Computed values

We ran r2SCAN+U on CuAl2Si2O7F2 [Pnma] and found that its minimum silicon–oxygen bond distance d_min is 1.63 Å, its minimum aluminum–fluorine bond distance d_min is 1.81 Å and its minimum copper–oxygen bond distance d_min is 1.95 Å.

When ScMnCo2C [P4/mmm] is calculated with DFT (r2SCAN), the minimum manganese–carbon bond distance d_min is 1.93 Å, the minimum cobalt–carbon bond distance d_min is 1.95 Å and the minimum scandium–cobalt bond distance d_min is 2.74 Å.

We ran DFT (r2SCAN) on Tb3Tl5 [Cmcm] and found that its minimum terbium–thallium bond distance d_min is 3.09 Å and its smallest thallium–thallium separation d_min is 3.12 Å.

When rubidium calcium tribromide [Pnma] is calculated with r2SCAN+rVV10, the minimum calcium–bromine bond distance d_min is 2.86 Å and the minimum rubidium–bromine bond distance d_min is 3.42 Å.

When Cs3Ag2NpBr9 [P-3m1] is calculated with r2SCAN+U, the minimum silver–bromine bond distance d_min is 2.72 Å, the minimum neptunium–bromine bond distance d_min is 2.78 Å and the minimum cesium–bromine bond distance d_min is 3.69 Å.

When HfHTeBr [R3m] is calculated with r2SCAN+rVV10, the minimum hafnium–hydrogen bond distance d_min is 2.11 Å, the minimum hydrogen–bromine bond distance d_min is 2.80 Å and the minimum hafnium–tellurium bond distance d_min is 2.86 Å.

When Co2Ni [I4/mmm] is calculated with DFT (r2SCAN), the smallest cobalt–cobalt separation d_min is 2.46 Å and the smallest nickel–nickel separation d_min is 2.47 Å.

We ran r2SCAN+rVV10 on CsAgCdBr4 [P21/m] and found that its minimum cadmium–bromine bond distance d_min is 2.56 Å, its minimum silver–bromine bond distance d_min is 2.68 Å and its minimum cesium–bromine bond distance d_min is 3.52 Å.

When RbCuWS4 [P21/m] is calculated with r2SCAN+rVV10, the minimum tungsten–sulfur bond distance d_min is 2.19 Å, the minimum copper–sulfur bond distance d_min is 2.27 Å and the minimum rubidium–sulfur bond distance d_min is 3.40 Å.

We ran DFT (r2SCAN) on SrSc2In9 [P4/mmm] and found that its minimum scandium–indium bond distance d_min is 3.15 Å, its smallest indium–indium separation d_min is 3.16 Å and its minimum strontium–indium bond distance d_min is 3.25 Å.

When La2AgZn2 [P4/mbm] is calculated with DFT (r2SCAN), the smallest zinc–zinc separation d_min is 2.72 Å, the minimum silver–zinc bond distance d_min is 2.81 Å and the minimum lanthanum–zinc bond distance d_min is 3.14 Å.

We ran DFT (r2SCAN) on AgTiTeO6 [C2/c] and found that its minimum tellurium–oxygen bond distance d_min is 1.90 Å, its minimum titanium–oxygen bond distance d_min is 1.91 Å and its minimum silver–oxygen bond distance d_min is 2.17 Å.

We ran DFT (r2SCAN) on Mg2Ni3As [R-3m] and found that its minimum nickel–arsenic bond distance d_min is 2.36 Å and its minimum magnesium–nickel bond distance d_min is 2.74 Å.

We ran r2SCAN+rVV10 on K3BeCl5 [I4/mcm] and found that its minimum beryllium–chlorine bond distance d_min is 2.02 Å and its minimum potassium–chlorine bond distance d_min is 3.10 Å.

We ran r2SCAN+rVV10 on Fr2ThSe3 [C2/m] and found that its minimum thorium–selenium bond distance d_min is 2.94 Å and its minimum francium–selenium bond distance d_min is 3.44 Å.

When CsAs4O6Br [P6/mmm] is calculated with r2SCAN+rVV10, the minimum arsenic–oxygen bond distance d_min is 1.81 Å, the minimum cesium–oxygen bond distance d_min is 3.26 Å and the minimum arsenic–bromine bond distance d_min is 3.56 Å.

We ran r2SCAN+rVV10 on Th3Bi2N2 [C2/m] and found that its minimum thorium–nitrogen bond distance d_min is 2.33 Å and its minimum thorium–bismuth bond distance d_min is 3.20 Å.

We ran DFT (r2SCAN) on Zr2PtGa8 [P4/mmm] and found that its minimum platinum–gallium bond distance d_min is 2.54 Å, its smallest gallium–gallium separation d_min is 2.84 Å and its minimum zirconium–gallium bond distance d_min is 2.87 Å.

We ran DFT (r2SCAN) on Ca8Pt2Au [Cm] and found that its minimum calcium–platinum bond distance d_min is 2.89 Å and its minimum calcium–gold bond distance d_min is 3.10 Å.

When TlRhO2 [P21/m] is calculated with r2SCAN+rVV10, the minimum rhodium–oxygen bond distance d_min is 2.04 Å and the minimum thallium–oxygen bond distance d_min is 2.48 Å.

When CsAg2NbCl8 [P-1] is calculated with r2SCAN+rVV10, the minimum niobium–chlorine bond distance d_min is 2.35 Å, the minimum silver–chlorine bond distance d_min is 2.50 Å and the minimum cesium–chlorine bond distance d_min is 3.52 Å.

When BaSiN2 [Pnma] is calculated with DFT (r2SCAN), the minimum silicon–nitrogen bond distance d_min is 1.73 Å and the minimum barium–nitrogen bond distance d_min is 2.73 Å.

When Y2FeGe4 [Amm2] is calculated with DFT (r2SCAN), the minimum iron–germanium bond distance d_min is 2.32 Å, the smallest germanium–germanium separation d_min is 2.59 Å and the minimum yttrium–germanium bond distance d_min is 2.97 Å.

When Tl2VTe3O12 [R-3m] is calculated with DFT (r2SCAN), the minimum tellurium–oxygen bond distance d_min is 1.88 Å, the minimum vanadium–oxygen bond distance d_min is 1.91 Å and the minimum thallium–oxygen bond distance d_min is 2.99 Å.

When Sr3Au [Cmcm] is calculated with r2SCAN+rVV10, the minimum strontium–gold bond distance d_min is 3.17 Å.

We ran DFT (r2SCAN) on Li2CaZrF8 [I-4] and found that its minimum lithium–fluorine bond distance d_min is 1.88 Å, its minimum zirconium–fluorine bond distance d_min is 2.09 Å and its minimum calcium–fluorine bond distance d_min is 2.30 Å.

When Mg6PdGa [I4/mmm] is calculated with DFT (r2SCAN), the minimum magnesium–gallium bond distance d_min is 2.79 Å, the minimum magnesium–palladium bond distance d_min is 2.79 Å and the smallest magnesium–magnesium separation d_min is 3.11 Å.

When CaMg6Ni6 [Immm] is calculated with DFT (r2SCAN), the smallest nickel–nickel separation d_min is 2.55 Å, the minimum magnesium–nickel bond distance d_min is 2.60 Å and the minimum calcium–magnesium bond distance d_min is 2.91 Å.

When Zr4NiIr [I422] is calculated with DFT (r2SCAN), the minimum nickel–iridium bond distance d_min is 2.72 Å and the minimum zirconium–iridium bond distance d_min is 2.78 Å.

We ran r2SCAN+U on Mg(VO)4(PO4)4 [P1] and found that its minimum phosphorus–oxygen bond distance d_min is 1.51 Å, its minimum vanadium–oxygen bond distance d_min is 1.58 Å and its minimum magnesium–oxygen bond distance d_min is 1.99 Å.

When CaMgAu [I4/mmm] is calculated with DFT (r2SCAN), the minimum magnesium–gold bond distance d_min is 2.84 Å and the minimum calcium–gold bond distance d_min is 3.15 Å.

When Y2Ni4ZnSn3 [P-4m2] is calculated with DFT (r2SCAN), the minimum nickel–tin bond distance d_min is 2.45 Å, the minimum nickel–zinc bond distance d_min is 2.48 Å and the minimum yttrium–tin bond distance d_min is 3.24 Å.